Crystal, Space group, Case, Method, Remark, Result
amorphous gallium zinc oxide with an atomic Ga:Zn ratio of 1:5, -, "O atom (bonded to 1 Ga and 3 Zn at 1.91 to 2.14 Å), no defects, quench #7", HSE06 on r2SCAN geometries, such values missed their lab check; a learned potential made the glass, quadrupole coupling C_Q of ¹⁷O -2.66 MHz
wurtzite GaN, P63mc, "Sc on Ga's site next to Zn on Ga's site, charge 0, spin 1/2, about Cs symmetry, nucleus: Zn with 4 N at 1.97 to 2.22 Å, part of the defect, 2.22 Å from the atom with the most spin", HSE06 hybrid DFT, -, quadrupole coupling eQVzz/h of ⁶⁷Zn 47.9 MHz; field-gradient asymmetry η 0.04; net spin on the atom (in its Voronoi cell) 0.037 electrons; net s spin on the atom (in its PAW sphere) -0.012 electrons; net p spin on the atom (in its PAW sphere) 0.013 electrons; net d spin on the atom (in its PAW sphere) 0.039 electrons
HfO2, Pca21, "Ta on Hf's site next to interstitial H, charge 0, C1 symmetry, local vibrational mode: the highest of 3, mainly a stretch of Ta-H", r2SCAN meta-GGA, -, share of the mode's kinetic energy (on the defect's H) 0.99
free-standing 2H-MoSe2 monolayer with an Ni interstitial inside the layer, -, -, HSE06 hybrid DFT, the same atoms are lower as another defect; a charge is only barely stable; such values missed their lab check, transition level above valence band (0/-1) 1.85 eV; transition level below conduction band (0/-1) 0.13 eV; transition level relative to the vacuum level (0/-1) -3.87 eV
clean GaAs(110) surface, -, "reaction AsH3(g) → AsH2* + H* (dissociative adsorption; AsH2 goes to the Ga atom and H to the P atom) at two bonded surface atoms (bare Ga and bare P), surface cell area 1.35 nm²", rev-vdW-DF2//r2SCAN+rVV10, r2SCAN+rVV10 missed its lab check on barriers; the saddle may be that of another motion, activation barrier (from an intermediate) 0.91 eV; transition-state energy (relative to the separated reactants) 0.23 eV; reverse barrier (from an intermediate) 0.43 eV
clean (0001)-oriented α-Al2O3 surface, -, "surface Al atom (bonded to 3 O, and to Cl of the adsorbate; 0.4 Å above the adsorbate-free surface's top heavy atom; one of 2 alike) beside intact adsorbed AlMeCl2, coverage 0.73 × 10¹⁴ cm⁻²", PBEsol ΔSCF on r2SCAN+rVV10 geometries, "its lab check passed, but had no case like this", core-level Al 2p3/2 binding-energy shift (relative to the substrate's own line) 0.46 eV
bare (0001) surface of β-Si3N4 in a reconstructed form, -, "one impact of a neutral 15 eV Ar atom, incident normally, aim point 0.1 Å from the uppermost atom, N, path passing top-level N at 0.10 Å and Si 0.6 Å below the top at 1.47 Å, slab at 0 K", r2SCAN molecular dynamics, "one trajectory, not a mean", "kinetic energy of the atoms that stay (at the run's end, after 224 fs) 2.14 eV; gain in potential energy (at the run's end, after 224 fs) 3.11 eV; energy carried off by the damping that stands for the surrounding solid (at the run's end, after 224 fs) 5.33 eV"
4H-SiC, -, "Al atom occupying a Si lattice site complexed with an Al atom occupying a Si lattice site, ground-state configuration in each charge state", DD-r2SCAN, the pair may not be bound; its two charges lie on unlike sites or axes; not checked against measurements, transition level above valence band (-1/-2) 1.02 eV; pressure coefficient of the transition level's height above the valence band (-1/-2) 3 meV/GPa; pressure coefficient of the transition level's depth below the conduction band (-1/-2) 0 meV/GPa
H out-diffusion at the Pd(111) surface, -, "adsorbed hydrogen at 15.1 atoms per nm² (9 per cell), only the most loosely bound atom below the surface, moving from its most favorable site between 2.15 and 4.3 Å deep to the most favorable one at most 2.15 Å deep", RPBE on rescaled rev-vdW-DF2 geometries, not checked against measurements, overall barrier (without zero-point energy) 0.12 eV
"a 5-atom In cluster on bare cubic TaN(100), distorted", -, "lowest form found, unreacted with the surface", DFT (PBEsol), "the same calculation in r2SCAN+rVV10 missed its lab check; a soft, vacancy-free slab, unlike the real crystal", binding energy per atom against isolated adatoms (positive if bound) 0.30 eV; energy to detach one atom as an isolated adatom 0.31 eV; binding energy per atom against free atoms (positive if bound) 2.73 eV; energy to split into adsorbed clusters of 3 and 2 atoms 0.26 eV
a-In–Ga–Zn–O with cation ratio In:Ga:Zn = 1:4:1, -, "Ga atom (bonded to 4 O at 1.80 to 1.87 Å) (the lower in coupling of 2 such), no defects, quench #6", r2SCAN meta-GGA, "such values missed their lab check; a learned potential made the glass; the sign means little, as η is near 1", quadrupole coupling C_Q of ⁷¹Ga 15.9 MHz; field-gradient asymmetry η 0.93
zeta-Nb2O5, -, Co atom occupying a Nb lattice site, DD-RSH-CAM, this method missed its lab check on levels, emission width at 300 K (electron capture at charge -1) 0.75 eV